Simulation summary

crystal, symmetry, case, functional, remark, log₁₀ c_v for 50% P trapping at 100 °C (c_v in vacancies per host atom), log₁₀ c_v for 50% P trapping at 400 °C (c_v in vacancies per host atom), log₁₀ c_v for 50% P trapping at 800 °C (c_v in vacancies per host atom)
IrSi, Pnma, P trapped at a vacancy of Ir, r²SCAN+rVV10 on rescaled r²SCAN geometries, "not checked against measurements; the lowest interstitial has a host atom off its site, which may take a high barrier to reach; in the undisturbed crystal it would dissolve less, bind to vacancies more strongly and perhaps move faster", -26.2, -14.4, -8.9